HSE06 on r²SCAN geometries predicts that an O atom (bonded to 1 In, 1 Ga and 2 Zn; 3.96 Å from the defect) at interstitial H (charge +1; as a hydroxyl; nearest metals Ga at 2.3 Å, Ga at 2.6 Å, In at 2.8 Å, In at 3.1 Å and In at 3.1 Å) in a-InGaZnO$_4$ obtained at a quenching rate of 3 K ps⁻¹ (remark: such values missed their lab check; a learned potential made the glass) has a ¹⁷O quadrupole coupling C_Q (eQV_zz/h) of 3.59 MHz.